Simulation summary

* HBr adsorbed on GaN(10-10) with one OH on each top Ga and one H on each top N, adsorbed without dissociation, 1.01/nm²: r2SCAN+rVV10 (remark: at best metastable, as a reacted form is lower in r2SCAN+rVV10) shortest hydrogen bond (O-H···Br, from the surface's H to the acceptor) 2.68 Å, largest change in Br-H bond length on adsorption 0.008 Å